First-principles data

## SrCa2LaIr (space group P4/mmm, tetragonal)
HISS results
volume: 37.6 A^3/atom